Computed values

DFT-r2SCAN predicts that an O atom (bonded to 3 Ga; 3.04 Å from the defect) at an O vacancy holding one H (charge -1; as H on metal; the missing O was bonded to 2 In and 1 Ga; nearest metals In at 1.6 Å, In at 2.0 Å, In at 2.9 Å, In at 3.5 Å and Ga at 3.5 Å) in InGaZnO4 (amorphous, low density, 5.24 g/cm³) (remark: such values missed their lab check; a learned potential made the glass; metals trap two of the electrons, and in HSE06 such forms are almost never as stable as charge +1) has a quadrupole coupling C_Q of ¹⁷O of 5.69 MHz and a field-gradient asymmetry η of 0.30.